* amorphous Ga2O3/HfO2-doped SnO2 (14.3 mol% Ga2O3 and 9.1 mol% HfO2): r2SCAN with HSE06's shift (remark: a learned potential made the glass) refractive index n at λ = 633 nm 2.041
* amorphous ZnO-In2O3-GeO2 (25.8 mol% In2O3 and 21.4 mol% GeO2, balance ZnO): DFT-r2SCAN (remark: a learned potential made the glass) static relative permittivity εr 13.3
* amorphous Se71Ge23In6: DFT-r2SCAN (remark: a learned potential made the glass) static relative permittivity εr 9.38
* amorphous Ta2O5/Al2O3-doped SiO2 (21.1 mol% Ta2O5 and 3.1 mol% Al2O3): a learned potential density (d) 3.823 g cm⁻³, number density 63.34 atoms/nm³, average coordination number of the cations 4.393
* amorphous Ge26In11Se63: r2SCAN with HSE06's shift (remark: a learned potential made the glass; this method failed a lab check: Tauc gap, between like materials) theoretical band gap energy by the Tauc method 1.48 eV
* amorphous Si0.62Mg0.38O0.57N0.7: r2SCAN+rVV10 (remark: a learned potential made the glass) mass per unit volume 2.913 g cm⁻³, Young's modulus 159 GPa, average coordination number of the cations 4.21, mean bond length ⟨d⟩ 1.858 Å, energy of formation -1.93 eV/atom
* amorphous ZnO-Ga2O3-WO3 (24 mol% WO3 and 19.8 mol% Ga2O3, balance ZnO): r2SCAN with HSE06's shift (remark: a learned potential made the glass) theoretical band gap energy by the Tauc method 3.78 eV, refractive index n at λ = 633 nm 1.918
* amorphous La2O3-doped SiO2 (3.1 mol% La2O3): r2SCAN with HSE06's shift (remark: a learned potential made the glass) refractive index n at λ = 633 nm 1.475